DFT results

Compound  System  Functional  Remark  Result
Pca21-phase Hf0.5Zr0.5O2 doped with 3.12% La and 3.12% Y (cation-site basis) and containing 1.56% compensating O vacancies (O-site basis)  no applied stress, one quasirandom Hf15Zr15LaYO63 supercell, single-domain homogeneous reversal by way of the T phase (P4_2/nmc)  r2SCAN+rVV10  -  V_TS per cation 34.02 Å^3; calculated band gap (at the transition state) 4.0 eV
polar orthorhombic HfO2 (space group 29) with a cation-site Si fraction of 6.25%  (001) film, -2% biaxial strain, Hf30Si2O64 SQS cell, homogeneous polarization switching via the tetragonal phase  r2SCAN+rVV10  the tetragonal structure is distorted  V_TS per cation 32.16 Å^3; calculated band gap (at the transition state) 4.8 eV
wz-GaN with a cation-site Gd concentration of 16.7%  (0001) film, -3% biaxial strain, one Ga40Gd8N48 SQS  r2SCAN+rVV10  -  volume/cation 23.77 Å^3; axial ratio c/a 1.689; mean wurtzite internal parameter u 0.3711; average biaxial film stress σ_f (compressive negative) -10.7 GPa
polar orthorhombic (Pca2_1) Hf0.5Zr0.5O2, Ge on 3.12% of cation sites, uncompensated O vacancies on 1.56% of O sites  no applied stress, one quasirandom Zr16Hf15GeO63 supercell, single-domain homogeneous reversal by way of the T phase (P4_2/nmc)  r2SCAN+rVV10  -  V_TS per cation 33.63 Å^3; calculated band gap (at the transition state) 3.2 eV
planar-constrained hexagonal h-GaN with 4.17% of the cations replaced by Ca and 4.17% by Ti  σ = 0, single SQS configuration, Ga44Ca2Ti2N48  r2SCAN+rVV10  -  volume/cation 22.52 Å^3; axial ratio c/a 1.398
Sc-doped polar orthorhombic ZrO2 (Pca2₁) with Sc on 6.25% of cation sites and charge-compensating vacancies on 1.56% of O sites  coherent with the (111) plane of the polar phase at 0% biaxial strain, in its own most stable orientation, one SQS supercell (Zr30Sc2O63)  r2SCAN+rVV10  -  volume/cation 33.90 Å^3; average biaxial film stress σ_f (compressive negative) 0.1 GPa
polar orthorhombic (Pca21) Hf0.5Zr0.5O2 with Sn on 6.25% of the cation sites and uncompensated vacancies on 1.56% of the O sites  stress-free, one quasi-random Hf15Zr15Sn2O63 cell, uniform polarization reversal with oxygen crossing the cation planes, through Pbcm  r2SCAN+rVV10  -  V_TS per cation 32.73 Å^3; calculated band gap (at the transition state) 3.1 eV
wurtzite AlN co-doped with Sr (4.17% of cation sites) and Sn (4.17% of cation sites)  stress-free, single Al44Sr2Sn2N48 special quasirandom structure, collective polarization reversal through the hexagonal-BN-like intermediate  r2SCAN+rVV10  -  V_TS per cation 20.61 Å^3; lattice parameter ratio c/a of the transition-state structure 1.284; calculated band gap (at the transition state) 2.8 eV
wurtzite Al0.67Sc0.33N co-doped with Mg (8.33% of cation sites) and Ti (8.33% of cation sites)  σ = 0, single SQS configuration, Al24Sc16Ti4Mg4N48  r2SCAN+rVV10  -  volume/cation 23.55 Å^3; axial ratio c/a 1.481; mean wurtzite internal parameter u 0.4055
wz-Al0.67Sc0.33N with a cation-site Ga concentration of 8.33%  (0001) film, -1% biaxial strain, one Al28Sc16Ga4N48 SQS  r2SCAN+rVV10  -  volume/cation 23.01 Å^3; axial ratio c/a 1.572; mean wurtzite internal parameter u 0.3883; average biaxial film stress σ_f (compressive negative) -3.1 GPa
Y/Ta-codoped Hf0.5Zr0.5O2 in the antipolar Pbca phase, 3.12 cation% Y and 3.12 cation% Ta  σ = 0, single SQS configuration, Hf15Zr15YTaO64  r2SCAN+rVV10  -  volume/cation 33.33 Å^3
wurtzite AlN with 4.17% Mg on the cation sublattice and 4.17% O on the anion sublattice  stress-free, single Al46Mg2N46O2 special quasirandom structure, collective polarization reversal through the hexagonal-BN-like intermediate  r2SCAN+rVV10  -  V_TS per cation 19.71 Å^3; lattice parameter ratio c/a of the transition-state structure 1.303; calculated band gap (at the transition state) 3.8 eV